DFT results

According to DFT (r2SCAN), cubic ZrO2 (Fm-3m) has a ΔEf of -3.69 eV/atom. Experimentally, ZrO2 (phase not stated) has a formation enthalpy of -1090 kJ/mol.
At the DFT (r2SCAN) level, half-Heusler MnPdSb shows a ΔEf of -0.48 eV/atom.